First-principles data

TiZrW2Si2 (space group I4mm) | N12 | formation energy -0.65 eV per atom
MnFePt₂Ni₄ (space group C222) | r2SCAN meta-GGA | magnetic moment 1.32 Bohr magnetons per atom
Mg₄ZnCdO₆ (space group C2/m) | r2SCAN+D3(BJ) | effective mass of electrons 0.31 mₑ
Hf4InPC2 (space group P-6m2) | AM05 | formation energy -0.96 eV per atom
Al₇P₂As₅ (space group R3m) | r2SCAN meta-GGA | formation energy -0.66 eV per atom
ordered PbSnSe₀.₅Te₁.₅ (space group R3̄m) | r2SCAN meta-GGA | unit-cell parameter a 4.499 Å | c-axis lattice parameter 44.09 Å | crystal density 7.178 g/cc | average nearest-neighbour interatomic distance 3.158 Å
SrSc₂O₄ (space group Pnma) | r2SCAN meta-GGA | highest zone-center phonon frequency of the computed cell 644.7 1/cm
MgHg5Se4Te2 (space group P3m1), -2% biaxial strain in the (0001) plane | PET-MAD-S 1.6 (machine-learned potential) | strain energy 6.005 meV/atom | average in-plane normal stress (+ tensile, − compressive) -1.552 GPa
HfTa₂N (space group P4/nmm) | r2SCAN meta-GGA | formation energy -0.91 eV per atom
Al₂SnSe (space group I4̄2d) | DFT (PBEsol) (remark: doubtful) | orientationally averaged electronic relative permittivity εr,∞ 13.68 | orientationally averaged refractive index in the long-wavelength limit 3.698
Dy₂AsO₂ (space group I4/mmm) | DFT (PBEsol) | magnetic moment 2.01 Bohr magnetons per atom
Ti₂MoAlC₂ (space group P6₃mc) | r2SCAN+SOC | formation energy -0.76 eV per atom
RuPd₅ (space group P6̄2m) | TM | theoretical band-gap energy 0.00 eV
RbMg₄P₂As (space group P4/mmm) | WC (remark: doubtful: it includes the strain energy of another functional's geometry) | formation energy -0.64 eV per atom
2H-WSe₂ (space group P6₃/mmc), under biaxial strain of +4.5% in the (0001) plane, other dimensions fixed | GFN1-xTB (tight binding) | strain energy 45.15 meV/atom | average in-plane normal stress (+ tensile, − compressive) 7.838 GPa
YHfPt₄Ga₂ (space group P6̄m2) | DFT (PBEsol) | C33 241.4 GPa | C44 55.46 GPa | ν (Hill average) 0.345 | isotropic aggregate VP 4.153 km/s | polycrystalline shear wave velocity 2.020 km/s | Debye temperature from elastic constants 260.0 K
Na₂InScSeS₃ (space group Pm) | DFT (PBEsol) | K0 50 GPa
Ga₂AlBP₄ (space group P3m1), (101̄0) plane strained biaxially by +1.5% | HSE06 hybrid DFT | minimum optical phonon frequency ω_min at the Γ point (imaginary modes negative) 74.96 1/cm
SrGaAlS4 (space group P4/nbm) | PET-OMat-S (machine-learned potential) | minimum optical phonon frequency ω_min at the Γ point (imaginary modes negative) 55.23 1/cm
half-Heusler ZrRuTe | DFT-LDA | hole effective mass mh* harmonically averaged over directions 0.720 mₑ
CsHF (space group C2/m), under uniaxial strain of -0.75% in the [100] direction | PET-OMAD-S (machine-learned potential) | strain energy 0.150 meV/atom | uniaxial stress (tension positive) -0.296 GPa
Pd3MgCu2 (space group P-3m1) | MACE-MPA-0 (machine-learned potential) | formation energy -0.21 eV per atom
V2RhSi2 (space group P4/mbm) | DFT (PBEsol) | minimum optical phonon frequency ω_min at the Γ point (imaginary modes negative) 122.3 1/cm | basal-plane ρe-ph at 300 K 66.79 μΩ cm | phonon-limited electrical resistivity ρc at 300 K 69.37 μΩ cm | electron-phonon mass enhancement parameter λ 0.356 | electron mean free path at 300 K 3.127 nm
NbTe (space group P-6m2) | vdW-DF-cx | DOS within ~0.4 eV of EF 0.696 states/eV per atom